Computed values

compound; space group; method; remark; computed E_gap [eV]; expt.
VMo2Se2S4; P3m1; DFT-HSE06; -; 0.88; -
half-Heusler TiNiPb; F-43m, #216; DFT-HSE06; -; 0.44; -
titanium tantalum nitride (TiTaN); P3m1, #156; DFT-HSE06; -; 0.00; -
ScZr2NiIr2Al3; Amm2, #38; DFT-r2SCAN; -; 0.00; -
rubidium palladium oxide (Rb3PdO2); Pnnm, #58; DFT-HSE06; -; 1.81; -
Fe2TiO5; C2/c; DFT-HSE06; -; 3.42; Fe2TiO5 (pseudobrookite, Cmcm): band gap 2.3 eV (single crystal, approximate value)
intermetallic Mg17CoAl11; Cm, #8; DFT-r2SCAN; -; 0.00; -
C20H17GeN; P-1, #2; r2SCAN+rVV10; -; 4.17; -
TmHI2; R3m, #160; DFT-HSE06; 4f levels left out; 3.69; -
CaPb(BO3)2; R-3, #148; DFT-HSE06; -; 3.63; -
BNH2F2; Cmc2_1, #36; DFT-HSE06; -; 9.93; -
cadmium manganese selenide (Cd2MnSe3); Cc, #9; r2SCAN+rVV10; -; 1.42; -
cadmium manganese selenide (Cd4MnSe5); I-4, #82; r2SCAN+rVV10; -; 1.22; -
cobalt manganese sulfide (CoMnS4); P2_1/c, #14; DFT-HSE06; -; 0.36; -
intermetallic FeCo4; I4/m, #87; DFT-r2SCAN; -; 0.00; -
cupric fluoborate; C2/m, #12; DFT-HSE06; -; 4.94; -
intermetallic Rb2Pd2Hg; R-3m, #166; r2SCAN+rVV10; -; 0.00; -
C10H4N2S4; P21/c; DFT-HSE06; -; 3.05; -
(C4H4N2)(C6H2O4Cl2); P-1, #2; DFT-HSE06; -; 2.32; -
manganese iron nitride (Mn3FeN3); P6_3/mmc, #194; DFT-HSE06; -; 0.00; -
Mg6Rh2Pd; P-3m1; DFT-r2SCAN; -; 0.00; -
thallium mercury fluoride (Tl2HgF4); Cmmm, #65; DFT-HSE06; -; 2.90; -
C6H8CaO7; C2/m, #12; DFT-HSE06; -; 2.31; -
TlC4O2F2; P-1; DFT-HSE06; -; 4.04; -